First-principles data

We ran RPBE on YAlN2 (P3m1, #156) and found that its effective mass of electrons is 0.32 m_e.

We ran DFT (PBE) on AgLi3Se2 (R-3m, #166) and found that its lowest zone-centre optic mode frequency (negative when imaginary) is -53.84 cm-1.

When As2Te2Se (R3m, #160) is calculated with HSE06@PBE, the calculated direct gap Eg,dir is 0.373 eV.

When Pb4TiRuTa2O12 (I4/mmm, #139) is calculated with DFT (r2SCAN), the electronic density of states near the Fermi level (within about 0.4 eV) is 0.053 states/eV per atom.

When W2Se3Te (P-6m2, #187) (P3m1 ordering, 15% unlike pairs) is calculated with PBE+D3(BJ), the cell volume per atom is 20.9 Å^3/atom.

We ran DFT (PBE) on YInN2 (P4/nmm) (remark: doubtful) and found that its mean electronic dielectric constant ε∞ is 10.18 and its directionally averaged long-wavelength refractive index is 3.191.

We ran WC on Cd2SeTe (P-4m2, #115) and found that its relative energy vs. the P3m1 polymorph is -6.05 meV per atom.

We ran MS2 on Hg5SSe2Te2 (Imm2, #44) and found that its formation energy from the elements is -0.15 eV atom⁻¹.

When GaAlNP (P3m1) (+1% uniaxial strain along [0001]) is calculated with DFT (LDA), the lowest zone-centre optic mode frequency (negative when imaginary) is 121.8 cm-1.

When Ta2CrN3 (P-6m2, #187) (under 4 GPa pressure) is calculated with BLYP (remark: doubtful), the cell volume per atom is 10.4 Å^3/atom.

We ran SevenNet-0 (machine-learned potential) on Pb2SnTiO6 (Amm2, #38) and found that its bulk modulus is 103 GPa.

We ran PET-MAD-S 1.6 (machine-learned potential) on MoGeSi (I4mm, #107) and found that its cell volume per atom is 14.1 Å^3/atom.